{"formula": "amorphous Ge30As21Se49", "xc": "r2SCAN+rVV10", "remark": "a learned potential made the glass", "electronic dielectric constant": 9.29, "static dielectric constant ε0": 13.0}
{"formula": "non-crystalline In₁₀S₇₁Se₁₉", "xc": "r2SCAN+rVV10", "remark": "a learned potential made the glass", "electronic dielectric constant": 5.69, "static dielectric constant ε0": 8.10}
{"formula": "non-crystalline Al₀.₅₅Hf₀.₁₈La₀.₁₆Ti₀.₁₁O₁.₆₄₅", "xc": "r2SCAN+rVV10", "remark": "a learned potential made the glass", "electronic dielectric constant": 3.63, "static dielectric constant ε0": 15.1}
{"formula": "amorphous In37Sn34Zn29 oxide", "xc": "r2SCAN+rVV10", "remark": "a learned potential made the glass", "electronic dielectric constant": 4.37, "static dielectric constant ε0": 15.2}
{"formula": "non-crystalline Si₀.₇₅Ca₀.₂₅OxNy (N/(N+O) = 0.18)", "xc": "r2SCAN+rVV10", "remark": "a learned potential made the glass", "electronic dielectric constant": 2.71, "static dielectric constant ε0": 7.85}
{"formula": "non-crystalline Ge₂₉Se₇₁", "xc": "r2SCAN+rVV10", "remark": "a learned potential made the glass", "electronic dielectric constant": 6.00, "static dielectric constant ε0": 7.86}
{"formula": "non-crystalline Ta₀.₇₁Si₀.₂₄Ga₀.₀₅O₂.₃₃", "xc": "r2SCAN+rVV10", "remark": "a learned potential made the glass", "electronic dielectric constant": 3.58, "static dielectric constant ε0": 12.8}
{"formula": "non-crystalline Sn₀.₄₃Ga₀.₃₇Al₀.₁₃Zn₀.₀₇O₁.₆₈", "xc": "r2SCAN+rVV10", "remark": "a learned potential made the glass", "electronic dielectric constant": 3.84, "static dielectric constant ε0": 12.5}
{"formula": "non-crystalline Ge₈P₇S₃₁Se₅₄", "xc": "r2SCAN+rVV10", "remark": "a learned potential made the glass", "electronic dielectric constant": 6.00, "static dielectric constant ε0": 8.73}
{"formula": "amorphous Si57B25P18 oxide", "xc": "r2SCAN+rVV10", "remark": "a learned potential made the glass", "electronic dielectric constant": 2.17, "static dielectric constant ε0": 3.95}
{"formula": "amorphous La31Zr31Y20Ta18 oxide", "xc": "r2SCAN+rVV10", "remark": "a learned potential made the glass", "electronic dielectric constant": 4.30, "static dielectric constant ε0": 23.5}
{"formula": "non-crystalline Si₀.₆₅La₀.₃Al₀.₀₅OxNy (N/(N+O) = 0.19)", "xc": "r2SCAN+rVV10", "remark": "a learned potential made the glass", "electronic dielectric constant": 3.22, "static dielectric constant ε0": 12.5}
{"formula": "non-crystalline Ta₀.₆₉Al₀.₂₆Ga₀.₀₅O₂.₁₉", "xc": "r2SCAN+rVV10", "remark": "a learned potential made the glass", "electronic dielectric constant": 3.91, "static dielectric constant ε0": 15.8}
{"formula": "non-crystalline La₀.₈₂Hf₀.₁₈O₁.₅₉", "xc": "r2SCAN+rVV10", "remark": "a learned potential made the glass", "electronic dielectric constant": 4.31, "static dielectric constant ε0": 26.3}
{"formula": "amorphous Al61Nb39 oxide", "xc": "r2SCAN+rVV10", "remark": "a learned potential made the glass", "electronic dielectric constant": 3.68, "static dielectric constant ε0": 13.6}
{"formula": "amorphous Si65B35 oxide", "xc": "r2SCAN+rVV10", "remark": "a learned potential made the glass", "electronic dielectric constant": 2.12, "static dielectric constant ε0": 3.63}